Relaxed structures from a DFT study of Ni(CH2CHCH2)2 adsorbed on Al/Ni-terminated NiAl(110) precovered with 10.7 H per nm²

They can include metastable forms and reference structures, such as a clean host or a free molecule. Learned potentials proposed many of the starting structures, and made any amorphous part.

A slab (Al32C6H20Ni33), relaxed in rev-vdW-DF2 with the first 32 atoms held:
91
Lattice="9.9787 0 0 -3.3262 9.408 0 0 0 25" pbc="T T F"
Ni 0 0 6
Al 2.495 0 6
Ni 4.989 0 6
Al 7.484 0 6
Al -0.832 2.352 6
Ni 1.663 2.352 6
Al 4.158 2.352 6
Ni 6.652 2.352 6
Ni -1.663 4.704 6
Al 0.832 4.704 6
Ni 3.326 4.704 6
Al 5.821 4.704 6
Al -2.495 7.056 6
Ni 0 7.056 6
Al 2.495 7.056 6
Ni 4.989 7.056 6
Al 0.832 1.176 8.037
Ni 3.326 1.176 8.037
Al 5.821 1.176 8.037
Ni 8.316 1.176 8.037
Ni 0 3.528 8.037
Al 2.495 3.528 8.037
Ni 4.989 3.528 8.037
Al 7.484 3.528 8.037
Al -0.832 5.88 8.037
Ni 1.663 5.88 8.037
Al 4.158 5.88 8.037
Ni 6.653 5.88 8.037
Ni -1.663 8.232 8.037
Al 0.832 8.232 8.037
Ni 3.326 8.232 8.037
Al 5.821 8.232 8.037
Al 2.558 0.021 10.039
Al 7.535 0.011 9.992
Al -0.827 2.35 9.989
Al 4.154 2.311 10.025
Ni 1.636 2.361 9.993
Al 5.789 4.688 10.011
Ni 6.695 2.385 10.1
Al 0.801 4.729 10.059
Ni 3.304 4.696 10.087
Al -2.482 7.04 10.136
Al 2.505 7.032 10.103
Ni 0.019 7.065 10.103
Ni -3.279 9.357 10.096
Ni 1.712 9.359 10.07
Ni 8.282 4.686 10.184
Ni 4.985 7.077 10.168
Al 0.889 1.176 12.032
Al 5.883 1.198 12.013
Ni 8.415 1.176 11.981
Al 2.468 3.441 12.02
Ni -0.08 3.489 11.963
Ni 4.942 3.473 11.971
Ni 6.456 5.715 12.017
Ni -1.486 8.374 12.02
Ni 3.492 8.418 12.03
Al -0.958 5.947 12.245
Al 4.035 5.905 12.152
Al 1.028 8.108 12.17
Ni 3.381 1.218 12.301
Ni 1.538 5.623 12.326
Al 6.014 8.097 12.412
Al 7.452 3.51 12.483
H -0.524 2.135 12.93
H 4.516 9.366 12.927
H 4.626 2.109 13.047
H 0.958 4.21 13.035
H 5.407 4.79 12.961
H -0.251 9.112 13.008
H 2.263 1.906 13.233
H 0.766 6.598 13.289
H 2.49 8.444 13.262
H 2.76 5.645 13.376
Ni -2.409 6.904 13.965
C 7.343 3.464 14.556
H 5.631 9.015 14.568
H 1.522 0.044 14.689
H -0.4 4.974 14.711
H 8.167 2.791 14.839
H 6.382 2.999 14.813
C 5.884 7.985 14.854
C -1.268 5.485 15.14
H 5.001 7.408 15.145
C 7.505 4.788 15.162
C -1.746 8.546 15.29
C 7.072 7.86 15.653
H 6.671 5.181 15.752
H -0.813 8.407 15.84
H -1.012 6.193 15.925
H 7.086 7.157 16.492

A slab (Al32C6H20Ni33), relaxed in rev-vdW-DF2 with the first 32 atoms held:
91
Lattice="9.9787 0 0 -3.3262 9.408 0 0 0 25" pbc="T T F"
Ni 0 0 6
Al 2.495 0 6
Ni 4.989 0 6
Al 7.484 0 6
Al -0.832 2.352 6
Ni 1.663 2.352 6
Al 4.158 2.352 6
Ni 6.652 2.352 6
Ni -1.663 4.704 6
Al 0.832 4.704 6
Ni 3.326 4.704 6
Al 5.821 4.704 6
Al -2.495 7.056 6
Ni 0 7.056 6
Al 2.495 7.056 6
Ni 4.989 7.056 6
Al 0.832 1.176 8.037
Ni 3.326 1.176 8.037
Al 5.821 1.176 8.037
Ni 8.316 1.176 8.037
Ni 0 3.528 8.037
Al 2.495 3.528 8.037
Ni 4.989 3.528 8.037
Al 7.484 3.528 8.037
Al -0.832 5.88 8.037
Ni 1.663 5.88 8.037
Al 4.158 5.88 8.037
Ni 6.653 5.88 8.037
Ni -1.663 8.232 8.037
Al 0.832 8.232 8.037
Ni 3.326 8.232 8.037
Al 5.821 8.232 8.037
Al 2.565 0.028 10.038
Al 7.543 0.009 9.994
Al 4.146 2.311 10.039
Al 9.137 2.343 9.99
Ni 1.634 2.379 10.015
Al 5.786 4.678 10
Ni 6.672 2.368 10.104
Al 0.803 4.723 10.052
Ni 3.315 4.703 10.083
Ni 8.267 4.688 10.139
Al 2.513 7.026 10.101
Al -2.475 7.052 10.122
Ni 0.021 7.056 10.111
Ni 5.013 7.064 10.113
Ni 1.739 9.337 10.092
Ni -3.278 9.368 10.125
Ni -0.102 3.481 11.941
Al 5.882 1.157 12.043
Ni 8.422 1.158 12.003
Ni 4.956 3.478 11.966
Ni 6.465 5.721 11.979
Ni -1.459 8.405 12.022
Ni 3.596 8.375 12.034
Al 0.903 1.208 12.054
Al 2.46 3.501 12.059
Al 4.015 5.932 12.153
Al -1.02 5.958 12.218
Al 1.018 8.138 12.153
Ni 3.398 1.252 12.348
Ni 1.444 5.652 12.299
Al 6.067 8.114 12.394
Al 7.439 3.511 12.465
H -0.516 2.144 12.942
H 5.381 4.846 12.941
H 7.34 0.3 12.986
H 0.283 4.679 13.002
H -0.266 9.132 13.018
H 4.646 2.149 13.06
H 3.722 7.347 13.235
H 2.284 1.977 13.268
H 2.586 5.076 13.257
H 1.171 6.833 13.353
Ni -2.403 6.931 13.958
C 7.336 3.507 14.536
H 5.65 9.095 14.455
H 1.568 0.098 14.66
H 8.174 2.86 14.841
H 6.387 3.015 14.79
C 5.891 8.068 14.776
H -0.43 5.058 14.852
C 7.446 4.838 15.148
H 4.996 7.516 15.072
C -1.336 5.542 15.225
C -1.736 8.6 15.263
C 7.057 7.95 15.607
H 6.572 5.216 15.691
H -0.819 8.44 15.834
H -1.151 6.245 16.034
H 7.028 7.266 16.461

A slab (Al32C6H20Ni33), relaxed in rev-vdW-DF2 with the first 32 atoms held:
91
Lattice="9.9787 0 0 -3.3262 9.408 0 0 0 25" pbc="T T F"
Ni 0 0 6
Al 2.495 0 6
Ni 4.989 0 6
Al 7.484 0 6
Al -0.832 2.352 6
Ni 1.663 2.352 6
Al 4.158 2.352 6
Ni 6.652 2.352 6
Ni -1.663 4.704 6
Al 0.832 4.704 6
Ni 3.326 4.704 6
Al 5.821 4.704 6
Al -2.495 7.056 6
Ni 0 7.056 6
Al 2.495 7.056 6
Ni 4.989 7.056 6
Al 0.832 1.176 8.037
Ni 3.326 1.176 8.037
Al 5.821 1.176 8.037
Ni 8.316 1.176 8.037
Ni 0 3.528 8.037
Al 2.495 3.528 8.037
Ni 4.989 3.528 8.037
Al 7.484 3.528 8.037
Al -0.832 5.88 8.037
Ni 1.663 5.88 8.037
Al 4.158 5.88 8.037
Ni 6.653 5.88 8.037
Ni -1.663 8.232 8.037
Al 0.832 8.232 8.037
Ni 3.326 8.232 8.037
Al 5.821 8.232 8.037
Al 2.541 0.039 10.024
Al -0.824 2.348 10.019
Al 4.165 2.31 10.034
Ni 1.65 2.39 10.018
Al 5.825 4.656 10.01
Ni 1.711 9.372 10.041
Ni 3.331 4.692 10.061
Al 0.823 4.751 10.056
Al -2.48 7.039 10.108
Al 2.508 7.039 10.081
Ni 5.009 7.049 10.127
Ni 0.004 7.07 10.07
Ni -3.3 9.363 10.1
Al 4.187 9.366 10.052
Ni 6.707 2.337 10.156
Ni 8.311 4.679 10.201
Ni 8.409 1.113 11.994
Al 0.871 1.216 12.034
Al 2.484 3.525 12.046
Ni 4.951 3.451 12.009
Ni -0.019 3.561 11.971
Ni 6.542 5.715 11.995
Ni -1.544 8.395 11.992
Al 5.871 1.127 12.06
Al 4.167 5.814 12.063
Al 0.888 8.21 12.074
Al -0.927 5.978 12.245
Ni 3.362 8.239 12.208
Ni 3.318 1.262 12.28
Ni 1.637 5.861 12.276
Al 6.021 8.072 12.376
Al 7.489 3.475 12.472
H -0.534 2.165 12.901
H 4.58 9.213 12.901
H 4.609 2.097 13.043
H 1.119 4.393 12.992
H 5.509 4.767 12.959
H -0.373 9.167 12.991
H 2.992 6.709 13.073
H 2.248 1.958 13.249
H 2.356 8.966 13.22
H 0.714 6.695 13.253
Ni -2.405 6.919 13.971
C 7.389 3.457 14.548
H 5.63 8.949 14.614
H 1.5 0.049 14.724
H -0.358 4.966 14.651
H 8.214 2.782 14.826
H 6.429 2.994 14.817
C 5.907 7.934 14.922
C -1.216 5.481 15.098
C 7.562 4.779 15.151
H 5.043 7.329 15.211
C -1.732 8.545 15.311
C 7.11 7.829 15.694
H 6.74 5.17 15.76
H -0.783 8.416 15.834
H -0.938 6.191 15.875
H 7.163 7.112 16.519

A slab (Al32C6H20Ni33), relaxed in rev-vdW-DF2 with the first 32 atoms held:
91
Lattice="9.9787 0 0 -3.3262 9.408 0 0 0 25" pbc="T T F"
Ni 0 0 6
Al 2.495 0 6
Ni 4.989 0 6
Al 7.484 0 6
Al -0.832 2.352 6
Ni 1.663 2.352 6
Al 4.158 2.352 6
Ni 6.652 2.352 6
Ni -1.663 4.704 6
Al 0.832 4.704 6
Ni 3.326 4.704 6
Al 5.821 4.704 6
Al -2.495 7.056 6
Ni 0 7.056 6
Al 2.495 7.056 6
Ni 4.989 7.056 6
Al 0.832 1.176 8.037
Ni 3.326 1.176 8.037
Al 5.821 1.176 8.037
Ni 8.316 1.176 8.037
Ni 0 3.528 8.037
Al 2.495 3.528 8.037
Ni 4.989 3.528 8.037
Al 7.484 3.528 8.037
Al -0.832 5.88 8.037
Ni 1.663 5.88 8.037
Al 4.158 5.88 8.037
Ni 6.653 5.88 8.037
Ni -1.663 8.232 8.037
Al 0.832 8.232 8.037
Ni 3.326 8.232 8.037
Al 5.821 8.232 8.037
Al 2.49 0.049 10.05
Al 4.164 2.338 10.009
Al -0.832 2.368 10.037
Ni 3.336 4.709 10.009
Al 5.82 4.695 10.001
Al 0.813 4.757 10.045
Al 2.438 7.034 10.044
Al 7.435 7.061 10.045
Ni 5.029 0.003 10.122
Ni 1.645 2.395 10.058
Ni 6.686 2.365 10.126
Ni -0.059 7.076 10.074
Ni 4.956 7.057 10.06
Al 4.166 9.392 10.118
Ni 8.284 4.695 10.16
Ni 6.608 9.399 10.204
Ni 4.976 3.516 11.931
Ni -0.011 3.596 11.989
Al 2.485 3.598 12.024
Ni 6.524 5.845 11.97
Al 4.087 5.863 12.046
Ni -1.683 8.265 11.956
Al 0.906 1.22 12.113
Al 5.901 1.157 12.126
Ni 8.397 1.257 12.074
Ni 3.176 8.106 12.068
Al 0.727 8.326 12.072
Ni 3.375 1.343 12.151
Al -0.989 5.958 12.179
Ni 1.572 5.846 12.282
Al 5.82 8.169 12.403
Al 7.46 3.58 12.455
H 5.449 4.878 12.891
H -0.462 2.232 12.952
H 4.56 2.235 12.991
H 0.355 4.932 13.015
H 1.89 7.332 13.049
H 2.679 5.147 13.226
H 4.155 7.617 13.17
H 7.327 1.165 13.261
H 2.284 1.413 13.32
H -1.125 7.742 13.414
Ni -2.408 7.049 14.078
C 7.325 3.628 14.505
H 5.537 9.131 14.536
H 6.368 3.133 14.729
H 1.47 0.148 14.814
H 8.143 2.971 14.844
C 5.778 8.118 14.896
H -0.456 5.18 14.952
C 7.412 4.94 15.176
H 4.891 7.544 15.173
C -1.375 5.629 15.34
C -1.861 8.659 15.434
H 6.532 5.274 15.738
C 6.924 7.998 15.738
H -0.97 8.509 16.047
H -1.221 6.298 16.184
H 6.889 7.297 16.577

A slab (Al32C6H20Ni33), relaxed in rev-vdW-DF2 with the first 32 atoms held:
91
Lattice="9.9787 0 0 -3.3262 9.408 0 0 0 25" pbc="T T F"
Ni 0 0 6
Al 2.495 0 6
Ni 4.989 0 6
Al 7.484 0 6
Al -0.832 2.352 6
Ni 1.663 2.352 6
Al 4.158 2.352 6
Ni 6.652 2.352 6
Ni -1.663 4.704 6
Al 0.832 4.704 6
Ni 3.326 4.704 6
Al 5.821 4.704 6
Al -2.495 7.056 6
Ni 0 7.056 6
Al 2.495 7.056 6
Ni 4.989 7.056 6
Al 0.832 1.176 8.037
Ni 3.326 1.176 8.037
Al 5.821 1.176 8.037
Ni 8.316 1.176 8.037
Ni 0 3.528 8.037
Al 2.495 3.528 8.037
Ni 4.989 3.528 8.037
Al 7.484 3.528 8.037
Al -0.832 5.88 8.037
Ni 1.663 5.88 8.037
Al 4.158 5.88 8.037
Ni 6.653 5.88 8.037
Ni -1.663 8.232 8.037
Al 0.832 8.232 8.037
Ni 3.326 8.232 8.037
Al 5.821 8.232 8.037
Al 2.53 0.041 10.025
Al -0.819 2.369 10.004
Ni 1.677 2.402 9.999
Al 5.802 4.643 10.009
Al 0.802 4.735 9.983
Al 4.184 2.316 10.054
Ni 3.319 4.709 10.064
Ni 4.998 7.044 10.084
Ni -0.038 7.057 10.058
Al 2.494 7.053 10.064
Al 7.464 7.058 10.106
Ni -3.306 9.382 10.101
Ni 1.73 9.397 10.092
Al 4.192 9.359 10.139
Ni 6.715 2.316 10.232
Ni 8.268 4.687 10.164
Ni -0.015 3.651 11.947
Ni 8.524 1.229 12.019
Al 0.918 1.274 12
Ni 4.959 3.471 12.047
Ni 6.511 5.729 11.963
Ni 1.525 5.818 12.03
Al 0.753 8.222 12.025
Ni -1.592 8.405 12.024
Al 2.484 3.56 12.057
Al 4.108 5.855 12.095
Al 5.948 1.063 12.177
Al -1.018 5.993 12.243
Ni 3.343 1.29 12.28
Ni 3.068 8.015 12.343
Al 5.886 8.159 12.319
Al 7.491 3.51 12.522
H -0.49 2.346 12.872
H 1.053 4.496 12.972
H 5.504 4.824 12.967
H -0.413 9.234 13.016
H 4.644 2.097 13.056
H 1.811 7.077 13.088
H 8.681 0.256 13.246
H 2.272 2.019 13.237
H 4.122 7.311 13.268
H 2.84 9.193 13.41
Ni 7.444 7.012 13.942
H -0.246 5.115 14.535
H 0.879 0.206 14.619
C 7.508 3.53 14.592
H 8.341 2.853 14.834
H 5.206 8.419 14.827
H 6.567 3.075 14.933
C -1.097 5.597 15.025
C -2.037 8.74 15.127
C 7.718 4.862 15.176
C 5.784 7.585 15.229
H -1.006 8.846 15.472
H 5.179 6.769 15.631
H -0.814 6.391 15.714
H 6.936 5.24 15.841
C 7.074 7.824 15.752
H -2.522 7.181 16.549

A slab (Al32C6H20Ni33), relaxed in rev-vdW-DF2 with the first 32 atoms held:
91
Lattice="9.9787 0 0 -3.3262 9.408 0 0 0 25" pbc="T T F"
Ni 0 0 6
Al 2.495 0 6
Ni 4.989 0 6
Al 7.484 0 6
Al -0.832 2.352 6
Ni 1.663 2.352 6
Al 4.158 2.352 6
Ni 6.652 2.352 6
Ni -1.663 4.704 6
Al 0.832 4.704 6
Ni 3.326 4.704 6
Al 5.821 4.704 6
Al -2.495 7.056 6
Ni 0 7.056 6
Al 2.495 7.056 6
Ni 4.989 7.056 6
Al 0.832 1.176 8.037
Ni 3.326 1.176 8.037
Al 5.821 1.176 8.037
Ni 8.316 1.176 8.037
Ni 0 3.528 8.037
Al 2.495 3.528 8.037
Ni 4.989 3.528 8.037
Al 7.484 3.528 8.037
Al -0.832 5.88 8.037
Ni 1.663 5.88 8.037
Al 4.158 5.88 8.037
Ni 6.653 5.88 8.037
Ni -1.663 8.232 8.037
Al 0.832 8.232 8.037
Ni 3.326 8.232 8.037
Al 5.821 8.232 8.037
Al 4.136 2.354 10.035
Al 9.124 2.352 10.035
Al -2.46 7.045 10.034
Al 2.531 7.047 10.035
Al -0.828 9.406 10.003
Ni 1.666 9.4 10.04
Al 4.161 9.407 10.007
Ni 6.653 9.397 10.038
Ni 1.655 2.373 10.08
Ni 6.643 2.372 10.088
Al 0.831 4.702 10.124
Al 5.821 4.702 10.125
Ni 0.024 7.036 10.087
Ni 5.014 7.037 10.09
Ni 3.325 4.699 10.221
Ni 8.313 4.696 10.218
Al 0.808 1.128 12.041
Ni 3.275 1.131 12.031
Ni 8.264 1.136 12.039
Ni -1.612 8.275 12.038
Ni 3.381 8.276 12.046
Al 5.798 1.125 12.056
Al 0.871 8.279 12.06
Al 5.86 8.284 12.065
Ni -0.141 3.327 12.157
Ni 4.847 3.319 12.164
Al 2.351 3.556 12.189
Al 7.34 3.564 12.193
Al -0.694 5.834 12.18
Al 4.304 5.835 12.182
Ni 1.805 6.087 12.156
Ni 6.794 6.092 12.162
H 3.679 2.462 13.042
H 8.668 2.47 13.043
H -2.016 6.941 13.043
H 2.978 6.936 13.038
H -0.577 9.229 13
H 4.405 9.243 13.015
H 0.965 3.307 13.336
H 5.954 3.315 13.339
H 0.68 6.141 13.319
H 5.678 6.112 13.334
H 2.172 5.128 14.832
H 0.291 1.42 14.893
H 2.948 1.064 14.992
H -0.07 4.895 15.81
C 2.092 4.81 15.88
C 0.372 1.475 15.985
H 4.185 4.253 15.957
C 2.807 1.15 16.075
Ni 1.796 2.889 16.182
C 0.797 4.622 16.415
H 9.396 1.508 16.512
C 3.237 4.256 16.499
C 1.525 0.996 16.65
H 3.693 0.944 16.678
H 0.631 4.616 17.498
H 3.32 4.212 17.59
H 1.456 0.786 17.724

A slab (Al32H10Ni32), relaxed in rev-vdW-DF2 with the first 32 atoms held:
74
Lattice="9.9787 0 0 -3.3262 9.408 0 0 0 25" pbc="T T F"
Ni 0 0 6
Al 2.495 0 6
Ni 4.989 0 6
Al 7.484 0 6
Al -0.832 2.352 6
Ni 1.663 2.352 6
Al 4.158 2.352 6
Ni 6.652 2.352 6
Ni -1.663 4.704 6
Al 0.832 4.704 6
Ni 3.326 4.704 6
Al 5.821 4.704 6
Al -2.495 7.056 6
Ni 0 7.056 6
Al 2.495 7.056 6
Ni 4.989 7.056 6
Al 0.832 1.176 8.037
Ni 3.326 1.176 8.037
Al 5.821 1.176 8.037
Ni 8.316 1.176 8.037
Ni 0 3.528 8.037
Al 2.495 3.528 8.037
Ni 4.989 3.528 8.037
Al 7.484 3.528 8.037
Al -0.832 5.88 8.037
Ni 1.663 5.88 8.037
Al 4.158 5.88 8.037
Ni 6.653 5.88 8.037
Ni -1.663 8.232 8.037
Al 0.832 8.232 8.037
Ni 3.326 8.232 8.037
Al 5.821 8.232 8.037
Al 9.135 2.357 10.008
Al 5.794 4.681 10.008
Ni 8.3 4.717 10.041
Al 4.21 9.403 10.029
Ni 0.056 0.027 10.073
Al 2.557 0.037 10.059
Al 4.135 2.318 10.076
Ni 6.617 2.311 10.063
Ni 1.641 2.381 10.053
Al 0.826 4.729 10.086
Ni 3.34 4.69 10.101
Al 2.501 7.023 10.128
Ni 4.977 7.035 10.106
Al -2.491 7.066 10.069
Ni 0.019 7.08 10.103
Ni 1.721 9.343 10.122
Ni -0.118 3.497 12.011
Ni 5.007 3.515 12.038
Ni 6.538 5.778 11.988
Ni -1.56 8.323 11.997
Al 0.869 1.198 12.104
Al 5.855 1.162 12.094
Ni 8.386 1.21 12.067
Al 2.462 3.514 12.091
Al 7.448 3.517 12.054
Al -1.005 5.913 12.116
Al 5.993 8.199 12.12
Ni 3.569 8.366 12.107
Al 4.021 5.93 12.187
Al 0.954 8.142 12.179
Ni 3.336 1.218 12.382
Ni 1.421 5.669 12.39
H 7.313 0.303 13.039
H -0.566 2.19 13.017
H 5.459 4.895 12.987
H -0.417 9.077 13.049
H 4.611 2.143 13.079
H 0.208 4.74 13.095
H 2.259 1.986 13.298
H 2.582 5.055 13.306
H 3.862 7.348 13.309
H 1.177 6.879 13.416
